Calculated properties

Q: What does r2SCAN on r2SCAN+rVV10 geometries give for a surface Rh atom (bonded to 9 Rh, and to N of the adsorbate; 0.1 Å above the adsorbate-free surface's top heavy atom; one of 2 alike) beside the adsorbed product of the step SiMe3* → SiMe2* + Me* (earlier: SiMe3(NMe2) dissociates at its bond to NMe2) on clean Rh(111) surface (coverage 1.01 per nm²) (remark: the product may have lower forms)?
A: The ground-state partial charge on Rh from Bader analysis is 0.14 e and the Bader charge of Rh with the core hole (hole charge included) is 0.01 e.